| Crystal | Case | Method | Remark | Result |
|---|---|---|---|---|
| amorphous Zr76Al24 oxide | - | r²SCAN+rVV10 | a learned potential made the glass | constant-volume specific heat (harmonic approximation, 100 K) 0.179 J g⁻¹ K⁻¹; constant-volume specific heat (harmonic approximation, 150 K) 0.290 J g⁻¹ K⁻¹; constant-volume specific heat (harmonic approximation, 200 K) 0.380 J g⁻¹ K⁻¹; constant-volume specific heat (harmonic approximation, 250 K) 0.447 J g⁻¹ K⁻¹; constant-volume specific heat (harmonic approximation, 300 K) 0.497 J g⁻¹ K⁻¹; constant-volume specific heat (harmonic approximation, 400 K) 0.561 J g⁻¹ K⁻¹ |
| CaO–Al2O3–SiO2 glass (49.1 mol% CaO, 22.7 mol% Al2O3, 28.2 mol% SiO2) | - | r²SCAN+rVV10 | a learned potential made the glass | mean Z*_Al 2.59 e; mean Z*_Ca 2.36 e; mean Z*_O -1.84 e; mean Z*_Si 2.98 e |
| Si0.79Mg0.21O1.58N0.14 glass | - | DFT-r2SCAN | a learned potential made the glass | formation energy -2.726 eV per atom |
| amorphous La2O3 | B on La's site, mean over sites, Fermi level at the valence band's top, against α-rhombohedral B and double hcp La | DFT-r2SCAN | the same calculation in HSE06 failed its lab check; a learned potential made the glass | defect formation energy E_f in the +1 charge state 2.32 eV; defect formation energy E_f in the 0 charge state 2.47 eV; defect formation energy E_f in the -1 charge state 5.70 eV |